First-principles data

With rev-vdW-DF2, we obtain for the band of the symmetric C-H stretch of CH3 bonded to Si (3 modes per cell) at the reacting site after the step N-H* + SiMe3(NMe2) → N-SiMe3* + HNMe2 on Si(100)-(2×1), with one NH2 and one H on each dimer, and every NH2 on the same side of the row (1.2 nm² cell) (remark: the product may have lower forms) an ω_harm (intensity-weighted mean) of 2926 1/cm.
Calculations on a nearest-neighbor H_i–H_i pair in alpha-quartz silica (charge 0, C2 symmetry, local vibrational mode: the only one, mainly a stretch of H-H) with DFT (r2SCAN) yield an ω_harm of 4514 1/cm and a harmonic LVM frequency ω after D substitution of both H atoms in the defect of 3193 1/cm.